DFT results

V<sub>2</sub>SeS (C2/m) by rev-vdW-DF2 (remark: doubtful: it includes the strain energy of another functional's geometry) -> ΔE<sub>f</sub> -0.80 eV atom⁻¹
EuPbTe<sub>2</sub> (europium lead telluride) (R-3m) by SevenNet-0 (machine-learned potential) -> ΔE<sub>f</sub> -1.06 eV atom⁻¹
Mg4PbP2Sb2 (P4/mmm) by MACE-MPA-0 (machine-learned potential) -> ΔE<sub>f</sub> -0.24 eV atom⁻¹
PTO (R3m) by AM05 -> ΔE<sub>f</sub> -2.39 eV atom⁻¹ [expt.: PbTiO3 (macedonite, P4mm): formation enthalpy -1198.7 kJ/mol (298.15 K)]
intermetallic W<sub>3</sub>Fe (R-3m) by DFT-LDA -> ΔE<sub>f</sub> 0.14 eV atom⁻¹
Mn<sub>2</sub>AsCl (P3m1) by r²SCAN+rVV10 (remark: not the ground state; doubtful: it includes the strain energy of another functional's geometry) -> ΔE<sub>f</sub> -0.46 eV atom⁻¹
intermetallic NiRu (P4/mmm) by PET-OMat-S (machine-learned potential) -> ΔE<sub>f</sub> 0.17 eV atom⁻¹
YSi<sub>2</sub>TaO<sub>8</sub> (I-4m2) by r²SCAN+D3(BJ)-ATM -> ΔE<sub>f</sub> -3.25 eV atom⁻¹